Calculated properties

Within LDA+SOC, the (110) face of bcc tungsten (slab thickness = 6.7 Å) is found to have a density of states within about 0.2 eV of the Fermi energy of 0.889 states/eV per atom.

IrCuAl2 [P4/mmm] was studied in DFT (PBEsol), where its density of states within about 0.2 eV of the Fermi energy equals 0.266 states/eV per atom and its mean Fermi velocity ⟨v_F⟩ equals 7.158 10⁵ m/s.